DFT results

crystal & symmetry & case & method & result \\
\hline
trigonal Mo$_5$W$_4$ intermetallic & P$\bar{3}$m1 & - & DFT-PBEsol & electronic density of states near the Fermi level (within about 0.2 eV) 0.521 states/eV per atom \\
Mo2RuRh3Si2 & I4mm & -2.4% uniaxial strain along [110] & LAK & electronic density of states near the Fermi level (within about 0.2 eV) 0.416 states/eV per atom \\
orthorhombic Au$_3$In intermetallic & Pmm2 & - & hybrid DFT (HSE06) & electronic density of states near the Fermi level (within about 0.2 eV) 0.237 states/eV per atom; mean magnitude of the group velocity on the Fermi surface 13.49 10⁵ m/s \\
hexagonal lanthanum rhodium phosphide LaRhP & P$\bar{6}$m2 & - & TPSS & electronic density of states near the Fermi level (within about 0.2 eV) 0.664 states/eV per atom; mean magnitude of the group velocity on the Fermi surface 4.114 10⁵ m/s \\
cubic VRuIrGa intermetallic & F$\bar{4}$3m & at 3 GPa & r2SCAN+rVV10 & electronic density of states near the Fermi level (within about 0.2 eV) 0.667 states/eV per atom; mean magnitude of the group velocity on the Fermi surface 1.809 10⁵ m/s; spin polarization ratio near the Fermi energy 97.15 %; maximum local spin moment 1.063 Bohr magnetons \\
cubic LaAu$_4$Pd intermetallic & F$\bar{4}$3m & - & revTPSS & electronic density of states near the Fermi level (within about 0.2 eV) 0.530 states/eV per atom \\
rhombohedral magnesium platinum arsenide Mg$_2$Pt$_3$As & R$\bar{3}$m & on the lattice of Mg2Ni3As & PBEsol+SOC & electronic density of states near the Fermi level (within about 0.2 eV) 0.309 states/eV per atom \\
monoclinic Ir$_2$Cu$_2$Pt intermetallic & C2/m & - & DFT (LDA) & electronic density of states near the Fermi level (within about 0.2 eV) 0.690 states/eV per atom \\
Pt5Cd & P4/mmm & - & HSE12 & electronic density of states near the Fermi level (within about 0.2 eV) 0.609 states/eV per atom \\
cubic Ta$_3$Hg intermetallic & Pm$\bar{3}$n & - & rMS-RPBEl & electronic density of states near the Fermi level (within about 0.2 eV) 1.547 states/eV per atom \\
monoclinic Ca$_2$Tl$_3$Al intermetallic & Cm & - & DFT-PBEsol & electronic density of states near the Fermi level (within about 0.2 eV) 0.446 states/eV per atom; modulus of rigidity (Hill average) 16.25 GPa; Hill-averaged Young's modulus 42.95 GPa; VRH Poisson's ratio 0.322; longitudinal sound speed in the polycrystalline material 2.860 km s⁻¹; shear sound speed (polycrystalline) 1.466 km s⁻¹ \\
tetragonal barium scandium silicide BaScSi & P4/nmm & - & WC & electronic density of states near the Fermi level (within about 0.2 eV) 1.025 states/eV per atom \\
LaScPt2Zn & I-4m2 & -1.5% biaxial strain in the (001) plane & DFT-PBEsol & electronic density of states near the Fermi level (within about 0.2 eV) 0.683 states/eV per atom; E$_{strain}$ 3.791 meV/atom; direction-averaged in-plane stress σ$_{ip}$ (positive for tension) -2.043 GPa \\
tetragonal zirconium vanadium boride ZrV$_2$B$_2$ & I4/mmm & - & LDA (VWN) & electronic density of states near the Fermi level (within about 0.2 eV) 0.524 states/eV per atom \\
rhombohedral LaZnGa$_2$ intermetallic & R$\bar{3}$m & - & LAK & electronic density of states near the Fermi level (within about 0.2 eV) 0.323 states/eV per atom; mean magnitude of the group velocity on the Fermi surface 6.493 10⁵ m/s \\
ZrNiCuAl & P63mc & - & r2SCAN+rVV10 & electronic density of states near the Fermi level (within about 0.2 eV) 0.554 states/eV per atom \\
hexagonal CoPd$_5$ intermetallic & P$\bar{6}$2m & +2.25% biaxial strain in the (10-10) plane & LDA (VWN) & electronic density of states near the Fermi level (within about 0.2 eV) 1.464 states/eV per atom; spin polarization ratio near the Fermi energy -66.40 %; maximum local spin moment 2.188 Bohr magnetons \\
tetragonal CdLaCuGa$_2$ intermetallic & I$\bar{4}$m2 & - & DFT (r2SCAN) & electronic density of states near the Fermi level (within about 0.2 eV) 0.372 states/eV per atom; orientationally averaged unscreened plasma frequency 5.411 eV; ω$_p$ (basal plane) 5.031 eV; ħω_p,c 6.100 eV; orientationally averaged ρλ figure of merit 14.03 10⁻¹⁶ Ω m²; (ρλ)_ab 16.11 10⁻¹⁶ Ω m² \\
trigonal HfZr$_3$Ge$_2$N$_2$ & P3m1 & on the lattice of HfZr3Sn2N2 & hybrid DFT (HSE06) & electronic density of states near the Fermi level (within about 0.2 eV) 0.343 states/eV per atom \\
tetragonal Ta$_2$Si$_3$C$_4$Ge & I$\bar{4}$m2 & -4.5% biaxial strain in the (110) plane, other dimensions held & MS2 & electronic density of states near the Fermi level (within about 0.2 eV) 0.511 states/eV per atom \\
YPd2Al & P63/mmc & at 12 GPa & OFR2 & electronic density of states near the Fermi level (within about 0.2 eV) 0.532 states/eV per atom \\
La3YS4 & Cmmm & - & DFT (r2SCAN) & electronic density of states near the Fermi level (within about 0.2 eV) 0.505 states/eV per atom \\
tetragonal magnesium zinc selenide Mg$_5$ZnSe & P4/mmm & - & r2SCAN+rVV10 & electronic density of states near the Fermi level (within about 0.2 eV) 0.355 states/eV per atom \\
anti-rutile dititanium nitride & - & -3% biaxial strain in the (110) plane, other dimensions held & DFT-PBEsol & electronic density of states near the Fermi level (within about 0.2 eV) 0.452 states/eV per atom; E$_{strain}$ 41.30 meV/atom; direction-averaged in-plane stress σ$_{ip}$ (positive for tension) -19.72 GPa \\